{"compound": "tin monosulfide", "space_group": "R3m, no. 160", "method": "r²SCAN+rVV10", "magnetic moment [μB per atom]": 0.00}